DFT results

- OH-terminated amorphous SiO2 (4.1 OH nm⁻²), (cyclopentadienyl)trimethoxohafnium adsorbed on a full inhibitor layer of (dimethylamino)trimethylsilane (bound by SiMe3(NMe2) + H* → SiC3H9* + C2H7N; 2.8 per nm²), simulation cell cross-section 1.45 nm²: optB88-vdW//r²SCAN+rVV10 (remark: not checked against measurements; one patch of a glass that a learned potential made; the slab has a lower form) energy of molecular adsorption, with negative values meaning bound -0.97 eV